r2SCAN meta-GGA gives bulk diffusion of Sn in Mo (remark: this method missed its lab check) a ΔE_sub of Sn relative to the most stable Sn state there of 0.00 eV and a relative energy of the substitutional Sn–vacancy pair on Mo sites, referenced to the most stable Sn state there of 2.40 eV.